Simulation summary

Hf4AlP (#124) by r²SCAN -> V/N 19 A^3/atom
Ta2RuFe3 (#194) by GGA-PBEsol -> N(E) within ~0.4 eV of E_F 1.218 states/eV per atom, spin polarization near E_F -3.45 %, highest spin magnetic moment among all atomic sites 0.493 μ_B
Zr2TiSe6 (#12) by MACE-MPA-0 (machine-learned potential) (remark: doubtful: it includes the strain energy of another functional's geometry) -> enthalpy of formation -1.2 eV/atom
Mn2NiAl3 (#123) by SevenNet-0 (machine-learned potential) (remark: without LO-TO splitting) -> ω_max(Γ) 339 cm⁻¹
(100)-oriented CaZrIr2Al surface (#119), 6.3 Å thick film by DFT-LDA -> work function φ 3.4 eV
CuInTe2 (I-42d), Ga substituting for Cu, 1 in 8 by r²SCAN (remark: doubtful: the k-mesh, or the interpolation on it, may be too coarse) -> lattice parameter a 6.345 Å, lattice constant c 12.42 Å
NbNi (P4/nmm) by r²SCAN -> V/N 14 A^3/atom
PtPb2 (#140), Bi_Pb center, 1 in every 16 substituted by HSE (remark: doubtful: it includes the strain energy of another functional's geometry) -> substitution energy E_sub 0.0 eV
La3CuSnS7 (#173), Ag_Cu center, 1 in every 4 substituted by GGA-PBEsol -> substitution energy E_sub 0.4 eV
Ga2Al2B3P7 (#8), neutral V_B center (site 1 of 3), pure-element reservoirs, 42-atom supercell by HSE (remark: doubtful: it includes the strain energy of another functional's geometry) -> formation enthalpy 3.2 eV
MgRh2NiN (#123), Ga_Ni center, 1 in every 6 substituted by r²SCAN -> N(E) within ~0.4 eV of E_F 0.511 states/eV per atom
ZrW2O8 (#12) by HSE -> optical absorption threshold at 10 per micron 4.901 eV, reflectance at 589 nm 11.48 %, real refractive index (589 nm) 2.025, extinction coefficient at 589 nm 0.000, real refractive index (193 nm) 2.338, extinction coefficient at 193 nm 1.217
K2BaMo2O8 (#166) by vdW-DF3-opt2 -> computed widest gap in the density of states around E_F 4.429 eV, computed HOMO-LUMO energy gap ΔE_HL 4.429 eV
GaAlS2Se (#8), Si_Al center, 1 in every 6 substituted by HSE -> computed widest gap in the density of states around E_F 1.999 eV, computed HOMO-LUMO energy gap ΔE_HL 0.000 eV
(11-20)-oriented IrF3 surface (#167), 4.9 Å thick film by HISS+SOC -> VBM depth below vacuum 8.3 eV
Mg7CoGe6O21 (#2), two solute atoms near each other by r²SCAN (remark: doubtful: the cells may be in different spin or electronic states, so their differences needn't come from the stated change) -> defect–defect interaction energy (negative if attractive) -2.147 eV
ordered Hf0.8Zr0.2C (#139) by GGA-PBEsol -> enthalpy of formation -1.0 eV/atom
CuI, neutral V_Cu center in a sheet, calculated in a cell of 36 atoms by r²SCAN -> separation of the outermost nuclei along the surface normal 3.825 Å, mean outward displacement of first-shell atoms from the defect site -0.029 Å, maximum host-atom displacement 0.177 Å
TaMoN2 (#187) by r²SCAN+SOC -> N(E) within ~0.2 eV of E_F 0.362 states/eV per atom
Ga5Al3As6Sb2 (Pm) by N12 -> computed widest gap in the density of states around E_F 0.498 eV, computed HOMO-LUMO energy gap ΔE_HL 0.498 eV
L12 Pt3Sn (Pm-3m), Cd substituting for Sn, 1 in 8 by GGA-PBEsol -> N(E) within ~0.4 eV of E_F 0.413 states/eV per atom
Sr7In3O2 (#10) by HSE -> N(E) within ~0.4 eV of E_F 0.333 states/eV per atom
(100)-oriented PdAuAgIn surface (#119), 10.4 Å thick film by GGA-PBEsol -> surface energy per unit area 1.2 J/m^2
SrLaAuSTe2 (Cmcm), (010) surface, 21.6 Å film by PBEsol+D3(BJ) -> E_vac − E_CBM 2.7 eV
Y2RhNiAl, slab cut parallel to the (100) plane, thickness t ≈ 8 Å (ordered-cell indices) by GGA-PBEsol -> work function φ 3.6 eV
Na6AsPS8 (Pm) by r²SCANh -> median optical excitation energy 8.252 eV
CdZnIn4O8 (#160), neutral V_In center (4-fold site), calculated in a cell of 28 atoms by r²SCAN -> mean outward displacement of first-shell atoms from the defect site 0.197 Å, maximum host-atom displacement 0.234 Å
Y2NCl3 (Pbcn), neutral N vacancy, 24-atom cell, from the pure elements by SCAN+rVV10 (remark: doubtful: it includes the strain energy of another functional's geometry) -> formation enthalpy 5.2 eV
In2GaAlSb4 (#115), Cd_In center (site 2 of 3), 1 in every 8 substituted by TM (remark: doubtful) -> net spin magnetisation per cell 0.404 μ_B, highest spin magnetic moment among all atomic sites 0.037 μ_B
TaSn2S3Se3 (#156), neutral V_Ta center, calculated in a cell of 36 atoms by DFT-LDA -> N(E) within ~0.4 eV of E_F 0.224 states/eV per atom
CoSi4 (#152) by GGA-PBEsol -> N(E) within ~0.4 eV of E_F 0.239 states/eV per atom
(100)-oriented ZnP2 surface (#33), 18.4 Å thick film by r²SCAN+D3(BJ) -> VBM depth below vacuum 5.2 eV